First-principles data

CuRh2Sn2 (Pmma) by HSE06 -> density of states within about 0.4 eV of the Fermi level 0.367 states/eV per atom
Pd3NiSe8 (C2/m), S substituting for Se (site 2 of 3), 1 in 24 by LDA -> density of states within about 0.4 eV of the Fermi level 0.419 states/eV per atom
Sc3Te2Se2 (P-1) by SG4 -> density of states within about 0.4 eV of the Fermi level 0.364 states/eV per atom
Ca3Sn (P6_3/mmc), neutral vacancy on the Sn sublattice (V_Sn), simulation box of 24 atoms by PBEsol -> density of states within about 0.4 eV of the Fermi level 0.664 states/eV per atom
4Hb-tantalum disulfide, substitutional Au on the Ta site (Au_Ta) (site 1 of 2), 1 out of 12 by N12 -> density of states within about 0.4 eV of the Fermi level 0.523 states/eV per atom
Ti2Ta2Pt4Al3Cu5 (Fmm2) by SCAN+rVV10 -> density of states within about 0.4 eV of the Fermi level 0.456 states/eV per atom
Co2B (dicobalt boride) (I4/mcm), substitutional vanadium on the Co site, 1 out of 16 by PBEsol -> density of states within about 0.4 eV of the Fermi level 1.018 states/eV per atom, spin polarisation near the Fermi level -37.42 %, net spin moment of the cell 11.54 μB, largest spin moment on one atom 1.276 μB
Nb2O3 (niobium(III) oxide) (C2/c), substitutional Ta on the Nb site (Ta_Nb), 12.5% Ta substitution by PBEsol -> density of states within about 0.4 eV of the Fermi level 0.272 states/eV per atom
Sc5NO5 (C2/m), neutral vacancy on the Sc sublattice (V_Sc) (site 1 of 3), simulation box of 33 atoms by vdW-DF3-opt1 -> density of states within about 0.4 eV of the Fermi level 0.205 states/eV per atom
Hf3TaC2N2 (Cmmm), neutral Ta vacancy, 32-atom cell by PBEsol -> density of states within about 0.4 eV of the Fermi level 0.204 states/eV per atom
NbMo2ReS8 (Pmm2), substitutional I on the S site (I_S) (next to 1 Mo and 2 Nb), 1 out of 16 by HSE06+D3(BJ) -> density of states within about 0.4 eV of the Fermi level 0.189 states/eV per atom
HfTi2Cr2N5 (R3m), Mo substituting for Ti (site 1 of 2), 1 in 8 by PBEsol -> density of states within about 0.4 eV of the Fermi level 0.464 states/eV per atom, spin polarisation near the Fermi level 19.38 %, net spin moment of the cell 18.91 μB, largest spin moment on one atom 2.192 μB
W2Mo7Pt3 (Pm), neutral antisite Pt on the W sublattice (Pt_W), simulation box of 24 atoms by r2SCAN -> density of states within about 0.4 eV of the Fermi level 0.725 states/eV per atom
Hf4TiC2N3 (Immm), substitutional S on the C site (S_C), 1 out of 6 by SOGGA -> density of states within about 0.4 eV of the Fermi level 0.330 states/eV per atom
TaAu4 (C2/m), neutral interstitial H atom (H_i), simulation box of 30 atoms by LDA -> density of states within about 0.4 eV of the Fermi level 0.600 states/eV per atom
W2Fe3Si (P6_3/mmc) by HSE06 -> density of states within about 0.4 eV of the Fermi level 0.206 states/eV per atom, spin polarisation near the Fermi level 6.09 %, largest spin moment on one atom 2.810 μB
Pd3S (Cmcm), substitutional Te on the S site (Te_S), 12.5% Te substitution by PBEsol -> density of states within about 0.4 eV of the Fermi level 0.548 states/eV per atom
Mg4Sc3Ag (P4/mmm), substitutional Cd on the Sc site (Cd_Sc) (14-fold site), 1 out of 12 by HISS -> density of states within about 0.4 eV of the Fermi level 0.521 states/eV per atom
SnGe15 (P-42m) by LDA -> density of states within about 0.4 eV of the Fermi level 0.059 states/eV per atom
Ni5B3 (Fmmm), substitutional Co on the Ni site (Co_Ni) (15-fold site), 1 out of 20 by PBEsol -> density of states within about 0.4 eV of the Fermi level 0.513 states/eV per atom
Ti3Te (P1) by HSE06 -> density of states within about 0.4 eV of the Fermi level 0.540 states/eV per atom
MoN (Pm-3m), neutral B interstitial, 24-atom cell by HSE06 -> density of states within about 0.4 eV of the Fermi level 0.359 states/eV per atom
Ca2PtZn3Ga4 (P-4m2) by r2SCAN -> density of states within about 0.4 eV of the Fermi level 0.413 states/eV per atom
TaMn3 (P3m1) by r2SCAN+rVV10 (remark: not the ground state; doubtful) -> density of states within about 0.4 eV of the Fermi level 0.863 states/eV per atom, spin polarisation near the Fermi level 16.75 %, largest spin moment on one atom 3.630 μB
Sc4CoAl3 (P4/mmm) by r2SCAN -> density of states within about 0.4 eV of the Fermi level 0.410 states/eV per atom, spin polarisation near the Fermi level 17.58 %, largest spin moment on one atom 1.455 μB
Ta2WMo2Si3 (C2/c), substitutional Hf on the Ta site (Hf_Ta), 1 out of 8 by optB88-vdW -> density of states within about 0.4 eV of the Fermi level 0.512 states/eV per atom
V2Ru3 (I4/mmm), substitutional Zr on the vanadium site (Zr_V), 1 out of 10 by r2SCAN+rVV10 -> density of states within about 0.4 eV of the Fermi level 0.785 states/eV per atom
AuCuAl (Ama2), In substituting for Au, 1 in 12 by LDA -> density of states within about 0.4 eV of the Fermi level 0.237 states/eV per atom
AgCu3Zn4 (P4/mmm), neutral antisite Ag on the Cu sublattice (Ag_Cu) (site 2 of 3), simulation box of 32 atoms by HSE06 -> density of states within about 0.4 eV of the Fermi level 0.204 states/eV per atom
Y3Ni7Ge4 (C2/m), neutral vacancy on the Y sublattice (V_Y) (site 2 of 2), simulation box of 28 atoms by PBEsol -> density of states within about 0.4 eV of the Fermi level 0.689 states/eV per atom
Hf2TiPt2Ni2As4 (Pm), Cu substituting for Ni (9-fold site), 1 in 6 by r2SCAN+rVV10 -> density of states within about 0.4 eV of the Fermi level 0.338 states/eV per atom
MgSc2Ru4Al (P4/mmm), neutral vacancy on the Mg sublattice (V_Mg), simulation box of 32 atoms by r2SCAN+D3(BJ)-ATM -> density of states within about 0.4 eV of the Fermi level 0.977 states/eV per atom